transition state of the gas-phase ligand exchange Ru(acac)2(CO)2 + BH3 → RuH(acac)(CO)2 + BH2OC(CH3)(CHC(CH3)(O)), singlet path, step 2 of 2; acac: acetylacetonate; ωB97X-D3(BJ); Ru-O bond length (bond that breaks during the reaction) 2.17 angstrom; MBO(Ru–O) for the bond broken during the reaction 0.20; B-H bond length (bond that breaks during the reaction) 2.12 angstrom; MBO(B–H) for the bond broken during the reaction 0.12; r_Ru–H (bond formed during the reaction) 1.59 angstrom; Mayer bond order of the Ru–H bond formed in the reaction 0.81